First-principles data

r²SCAN run on ReP4 (Pbca, No. 61) finished: ΔEf = -0.40 eV atom⁻¹
r2SCAN+rVV10 run on C12H17KO (P21, No. 4) finished: ΔEf = -0.23 eV atom⁻¹
r²SCAN run on CaAuIn (Pnma, No. 62) finished: ΔEf = -0.77 eV atom⁻¹
r²SCAN run on Li2PdTeO6 (R3, No. 146) finished: ΔEf = -1.34 eV atom⁻¹
r²SCAN run on BaCoIO6 (P312, No. 149) finished: ΔEf = -1.39 eV atom⁻¹
r²SCAN run on K2S2O8 (P-1, No. 2) finished: ΔEf = -1.58 eV atom⁻¹ [experimental value: formation enthalpy -458.3 kcal/mol (298 K)]
r²SCAN run on NbNiRuZn (I-4m2) finished: ΔEf = -0.27 eV atom⁻¹
r²SCAN run on SrZn2Ge2 (I4/mmm, No. 139) finished: ΔEf = -0.42 eV atom⁻¹
r²SCAN run on FeCoPt2 (Cmmm, No. 65) finished: ΔEf = -0.26 eV atom⁻¹
r²SCAN run on YCuAuSi2 (I-4m2, No. 119) finished: ΔEf = -0.63 eV atom⁻¹
r²SCAN run on La3Pd3Pt (Imm2, No. 44) finished: ΔEf = -0.93 eV atom⁻¹
r²SCAN run on Li3TlCl6 (R3, No. 146) finished: ΔEf = -1.58 eV atom⁻¹
r2SCAN+rVV10 run on Ni2FeSe3 (P21/m, No. 11) finished: ΔEf = -0.28 eV atom⁻¹
r²SCAN run on Mg4Ag5Ga2 (P2/m, No. 10) finished: ΔEf = -0.12 eV atom⁻¹
r²SCAN run on LaRh3GaB (Cmcm, No. 63) finished: ΔEf = -0.73 eV atom⁻¹
r²SCAN run on MoNiRh2 (Pmmn) finished: ΔEf = -0.21 eV atom⁻¹
r²SCAN run on Y3Zr7Ir4 (C2/m, No. 12) finished: ΔEf = -0.62 eV atom⁻¹
r²SCAN run on Mn2AuC (P63/mmc, No. 194) finished: ΔEf = -0.11 eV atom⁻¹
r²SCAN run on WRh7 (Fm-3m, No. 225) finished: ΔEf = -0.11 eV atom⁻¹
r²SCAN run on Ni3Pt2Si2 (C2/m) finished: ΔEf = -0.52 eV atom⁻¹
r2SCAN+rVV10 run on RuOF2 (Pca21) finished: ΔEf = -1.63 eV atom⁻¹
r2SCAN+rVV10 run on Rb6GaAs3 (P21/m) finished: ΔEf = -0.56 eV atom⁻¹
r²SCAN run on BaY4Si3O13 (P63, No. 173) finished: ΔEf = -3.54 eV atom⁻¹
r²SCAN run on ZrMnCuSi2 (I-4m2, No. 119) finished: ΔEf = -0.51 eV atom⁻¹
r2SCAN+U+rVV10 run on Fe5(TeO3)6Cl2 (P1, No. 1) finished: ΔEf = -1.35 eV atom⁻¹
r²SCAN run on CaCoIn6 (P4/mmm) finished: ΔEf = -0.15 eV atom⁻¹
r²SCAN run on Y6As5S (C2/m, No. 12) finished: ΔEf = -1.93 eV atom⁻¹
r2SCAN+U run on ScWO4 (Cmmm, No. 65) finished: ΔEf = -2.92 eV atom⁻¹
r2SCAN+rVV10 run on BaCa2Sb2 (P-3m1) finished: ΔEf = -1.28 eV atom⁻¹
r2SCAN+rVV10 run on Rb2Sc2TiS6 (C2/m, No. 12) finished: ΔEf = -1.90 eV atom⁻¹
r2SCAN+rVV10 run on Ba8Rh3O (R-3m) finished: ΔEf = -0.59 eV atom⁻¹
r²SCAN run on Mn2Rh5ZnB2 (P4/mbm, No. 127) finished: ΔEf = -0.54 eV atom⁻¹